SiO2(101) (α-cristobalite, single SiOH: 4.9 nm⁻²), C atom (in C3H9OSi; bonded to 3 H and Si; one of 2 alike) of the adsorbed product of the step O-SiMe3* + H2O2 → O-SiMe2(OMe)* + H2O (earlier: SiMe3(NMe2) binds at O-H and loses NMe2 as HNMe2), at a coverage of 0.61/nm²; r2SCAN+rVV10 (remark: the product may have lower forms); bond length C-H 1.09 Å; bond length C-Si 1.85 Å; height above the adsorbate-free surface's top heavy atom 1.6 Å
hydroxylated α-Al2O3(0001) surface with 15.3 bridging OH groups per nm², C atom (in C4H12NSi; bonded to 3 H and Si; one of 2 alike) of the adsorbed product of the step O-H* + SiMe2(NMe2)2 → O-SiMe2(NMe2)* + HNMe2, at a coverage of 0.73/nm²; r2SCAN+rVV10 (remark: the product may have lower forms); bond length C-H 1.09 Å; bond length C-Si 1.87 Å; height above the adsorbate-free surface's top heavy atom 2.6 Å
bare Si(100) slab with p(2×2) dimer buckling, C atom (bonded to H, O and 2 C) of intact adsorbed AlMe2(OiPr), at a coverage of 0.85/nm²; r2SCAN+rVV10 (remark: at best metastable, as a reacted form is lower); bond length C-H 1.10 Å; bond length C-O 1.48 Å; bond length C-C 1.51 Å; height above the adsorbate-free surface's top heavy atom 2.2 Å
pristine AlN(10-10), C atom (in C4H12NSi; bonded to 3 H and Si; one of 2 alike) of reacted SiMe3(NMe2) (split into C4H12NSi (on Al and N) and CH3 (on Al)), at a coverage of 1.08/nm²; r2SCAN+rVV10 (remark: other products may be lower); bond length C-H 1.09 Å; bond length C-Si 1.87 Å; height above the adsorbate-free surface's top heavy atom 2.8 Å